When the Zr-Mo-Rh compound Zr3MoRh2 [P4/mmm] is calculated with DFT (r2SCAN), the number of 4d electrons per zirconium atom in filled states is 2.9, the centroid of the occupied Zr 4d PDOS (EF = 0) is -2.45 eV, the number of 4d electrons per molybdenum atom in filled states is 5.4, the centroid of the occupied Mo 4d PDOS (EF = 0) is -1.58 eV, the number of 4d electrons per rhodium atom in filled states is 8.3 and the centroid of the occupied Rh 4d PDOS (EF = 0) is -3.10 eV.